Computed values

C₄Br₂F₆Te (space group C2/c), at a pressure of 6 GPa / CAM-B3LYP+SOC / calculated energy band gap 5.97 eV